B3 beryllium sulfide, -1% isotropic strain within the (111) plane; DFT (LDA); calculated smallest direct gap 5.304 eV
BaMgB2O5 (C2), +1% biaxial strain in the (100) plane, other dimensions held; HSE12s; calculated smallest direct gap 6.718 eV; energy relative to the unstrained cell 1.134 meV/atom; mean in-plane stress, positive in tension 1.364 GPa